Simulation summary

ZnO in R3m, rhombohedral was studied in DFT-r2SCAN, where its a equals 3.229 Å and its lattice parameter c equals 23.53 Å.